First-principles data

formula & symmetry & method & remark & result \\
\hline
BaCu6P2 & P4/mmm, No. 123 & r2SCAN & - & net magnetic moment μ 0.00 μ_B/atom \\
Sc3Ge7 & Cmmm, No. 65 & r2SCAN & - & elongation of the Wulff shape 1.05; particle flatness (Wulff model) 1.01; area fraction of the dominant facet family in the Wulff shape 23 %; weighted surface energy γ̄ (Wulff shape) 0.856 J m⁻²; formation energy of a 5 nm nanoparticle -0.330 eV/atom; sphericity of the equilibrium crystal shape 0.94 \\
TbNi6Si4 & P-6m2, No. 187 & r2SCAN & - & bulk modulus B 187 GPa \\
Ho3CO2 & C2/c & r2SCAN & 4f levels left out & calculated energy band gap 0.00 eV \\